First-principles data

At the LDA (VWN) level, a (11-20)-oriented surface of NbCu2 [#191] (10.6 Å film) (remark: doubtful: it includes the strain energy of another functional's geometry) shows a surface energy of 2.62 J/m2.

At the MACE-MPA-0 (machine-learned potential) level, Sc3S2 [#166] shows a bulk modulus of 83 GPa.

According to DFT (LDA), NbNi7 [P-6m2] has a density of states within about 0.4 eV of the Fermi level of 1.419 states/eV per atom.

According to PBEsol+SOC, a Ti dopant on a Ta site (site 1 of 4) in Ta2CN [#187] (12.5% Ti) has a density of states within about 0.4 eV of the Fermi level of 0.531 states/eV per atom, a net spin moment of the cell of 0.919 μB, a largest spin moment on one atom of 0.557 μB and a largest orbital moment on one atom, in size of 0.016 μB.

At the HISS level, La3Ti2N6 [#139] shows a density of states within about 0.4 eV of the Fermi level of 0.180 states/eV per atom.

According to r2SCAN+rVV10, a neutral Te vacancy (next to 1 Cr and 3 Cu) in BaCuCrTe3 [P21/m] (24-atom cell) has a calculated widest gap near the Fermi level of 0.375 eV and a calculated gap between filled and empty levels of 0.375 eV.

According to hybrid DFT (HSE06), a (100)-oriented surface of ordered GaP0.75Sb0.25 [#121] (8.4 Å film) (remark: doubtful: the cells may differ in a second way, such as a distortion that only some of them made, so their differences needn't come from the stated change) has an electron affinity of 4.65 eV.

At the r2SCAN+rVV10 level, neutral antisite Sn on the S sublattice (site 2 of 3) in Li2SnS3 [#15] (24-atom cell, from the pure elements) (remark: doubtful: it includes the strain energy of another functional's geometry) shows a formation energy of 2.58 eV.

According to BEEF-vdW, a (001) film of TiPtAu (about 8 Å thick (on the ordered crystal's own axes), with Cu for the outermost Au) has a work function of 4.83 eV.

According to DFT (r2SCAN), a (010)-oriented surface of SrAu2Sn2 [#11] (9.2 Å film) has a density of states within about 0.2 eV of the Fermi level of 0.478 states/eV per atom.

According to DFT (r2SCAN), the (10-10) surface of Sc3RhGa3Si2 [P-62m] (22.6 Å film) has a work function of 3.57 eV.

According to vdW-DF-cx, a Se dopant on an In site in wurtzite InN (1 in 24) (remark: doubtful: it includes the strain energy of another functional's geometry) has a substitution energy of 3.72 eV.

According to DFT (LDA), a Cu dopant on an In site in alpha′-Ag3In [#221] (1 in 8) has a density of states within about 0.4 eV of the Fermi level of 0.299 states/eV per atom.

According to DFT (r2SCAN), Al substituting for Cu (site 2 of 2) in Cu3SbS4 [Pmn21] (1 in 12) has a lattice constant a of 7.559 Å, a lattice constant b of 6.559 Å, a lattice constant c of 6.338 Å, a mean distance from the doped site to its 4 nearest neighbours of 2.273 Å and a change in volume per atom of 1.485 %.

According to MS0, a 2D sheet of PoBiBr [#156] (2 layers) has a hole mass (harmonic mean over directions) of 0.939 m_e.

At the DFT (r2SCAN) level, a (100)-oriented surface of Co2PtNi8 [#12] (6.1 Å film) shows a work function of 4.56 eV.

According to DFT-PBEsol, a (110)-oriented surface of TaNb2Al [#123] (4.8 Å film) has a work function of 4.73 eV.

According to r2SCAN+D3(BJ)-ATM, a 2D sheet of Hf3PtS4Te4 [#10] (1 layer) has a work function of 4.97 eV.

According to HISS+SOC, a (100)-oriented surface of CsCuSe [#63] (8.2 Å film) has an ionization potential of 3.80 eV.

According to vdW-DF-cx, the (010) surface of Ca2GaSi [Amm2] (8.8 Å film) has a calculated band gap of 0.00 eV.

According to SevenNet-0 (machine-learned potential), a neutral Sn vacancy (site 2 of 6) in ordered Sn0.6Ge0.3Si0.1 [#8] (30-atom cell, from the pure elements) has a formation energy of 0.47 eV.

At the PBEsol+DMFT level, VMo3 [#225] shows a largest lasting moment of a d shell in the paramagnet of 0.069 μB and a largest instantaneous moment of a d shell of 1.827 μB.

According to DFT (r2SCAN), a Sb dopant on a Zn site in wurtzite-stannite Cu2ZnSiS4 (1 in 4) has a net spin moment of the cell of 1 μB and a largest spin moment on one atom of 0.314 μB.

At the hybrid DFT (HSE06) level, the (11-20) surface of SrRh2O6 [P-31m] (10.4 Å film) (remark: doubtful: the cells may be in different spin or electronic states, so their differences needn't come from the stated change) shows a largest spin moment on one atom of 0.713 μB.

According to DFT-PBEsol, a thin (110)-oriented layer of BaPdS2 (about 11 Å thick, with Pb for the outermost Ba) has a calculated band gap of 0.64 eV.

At the DFT-PBEsol level, the (10-10) surface of Pb2SnS2Te [P-3m1] (11.1 Å film) (remark: doubtful: the cell's symmetry or starting geometry may have kept it from a lower structure) shows a surface energy of 0.35 J/m2.

At the MACE-MPA-0 (machine-learned potential) level, Si substituting for P in chalcopyrite ZnSnP2 [I-42d] (1 in 16) shows a substitution energy of 1.22 eV.

At the DFT-PBEsol level, a neutral As vacancy (5-fold site) in MoAs2 [#36] (36-atom cell, As-rich) shows a formation energy of 3.04 eV.

At the DFT (r2SCAN) level, an As dopant on a Ga site in Mo2Ga2C [#194] (1 in 16) shows a density of states within about 0.4 eV of the Fermi level of 0.384 states/eV per atom.

According to hybrid DFT (HSE06), a (10-11)-oriented surface of MgZn2N2 [#164] (12.8 Å film) has a calculated band gap of 1.29 eV.

At the DFT (r2SCAN) level, neutral antisite Te on the Ti sublattice in Ti3Te [#223] (32-atom cell) shows a mean outward shift of the defect site's first shell of neighbours of 0.079 Å and a largest shift of a host atom of 0.252 Å.

At the rVV10 level, GeAsSe [#12] shows a lowest optical phonon at the zone centre (negative if imaginary) of 40.84 cm⁻¹.